| crystal | space group | case | method | result |
|---|---|---|---|---|
| intermetallic Y4Ga3Al | Pmm2, no. 25 | - | r2SCAN+rVV10 | density of states within about 0.4 eV of the Fermi level 0.714 states/eV per atom |
| Sn2Ge5 | P-1 | - | OFR2 | density of states within about 0.4 eV of the Fermi level 0.070 states/eV per atom |
| MgRh2Zn | P4/mmm | neutral Mg-on-Zn antisite, 32-atom cell | optPBE-vdW | density of states within about 0.4 eV of the Fermi level 0.789 states/eV per atom |
| LaNi2SbC | Cmcm | - | DFT-PBEsol | density of states within about 0.4 eV of the Fermi level 0.748 states/eV per atom; shear modulus (Hill average) 49.56 GPa; Young's modulus (Hill average) 130.1 GPa; highest zone-centre vibration of the computed cell 877.9 cm⁻¹; Poisson's ratio (Hill average) 0.312; longitudinal speed of sound in a polycrystal 4.795 km/s |